When barium bismuth cobalt oxide (Ba2BiCoO6) (P42/mnm) is calculated with r2SCAN+U, the largest atomic moment is 2.91 μB, the magnetisation is 0.00 T and the lead of parallel spins over the best other order is -125 meV per magnetic atom. We ran DD-r2SCANH with spin-orbit coupling on TlGaO2 (P212121) and found that its calculated band gap is 4.13 eV.